Within HSE06, Fe on Ga's site next to interstitial F in wurtzite GaN (P63mc) (charge -1, spin 5/2, about Cs symmetry, nucleus: Ga with 4 N at 1.90 to 1.96 Å, 3.2 Å from the atom with the most spin, mean of 2 alike) (remark: the isotropic part lacks core polarization) is found to have an isotropic ⁶⁹Ga hyperfine coupling a of 4.21 MHz and an axial ⁶⁹Ga hyperfine coupling b (A∥ = a + 2b) of 0.76 MHz.